{"compound": "a-SiO2 carrying 1.4 free OH nm⁻²", "system": "ligand transfer O* + WOF4 → O-WOF3* + F*, which hands F to a top Si atom (originally bonded to 4 O), surface unit cell of 1.45 nm²", "method": "ωB97M-V//r²SCAN+rVV10", "remark": "not checked against measurements; a higher saddle may lie on the way; one patch of a glass that a learned potential made; the site is in a strained three-membered ring; the surface is metastable, as it has a lower form", "activation barrier (from the adsorbed state) [eV]": 0.92, "transition-state energy (relative to the separated reactants) [eV]": -0.19, "reverse barrier [eV]": 1.86, "overall barrier (largest rise from any state to a later one) [eV]": 0.92}
{"compound": "otherwise adsorbate-free Ge(001)-(2×1)", "system": "reaction SiCl3* → SiCl2* + Cl* (decomposition of an adsorbed fragment; the group's Cl moves to a surface Ge atom that is bonded to its site, and its Si atom bonds to a surface Ge atom that is bonded to its site) at neighbouring atoms of two dimers in one row (Ge-SiCl3 and Ge-Cl), surface cell area 2.56 nm²", "method": "RPBE//r²SCAN+rVV10", "remark": "r2SCAN+rVV10 missed its lab check on barriers; a state with two lone dangling bonds may have a lower, spin-polarized form", "activation barrier [eV]": 1.07, "reverse barrier [eV]": 0.27}